Σ5 (210)[001] symmetric tilt GB in CsCl-type NiAl with S on Al sites, solute coverage 1.36 atoms/nm² by GGA-PBEsol (remark: not checked against measurements) => segregation energy from the same sort of site in bulk NiAl (negative if bound) (most stable site) -1.64 eV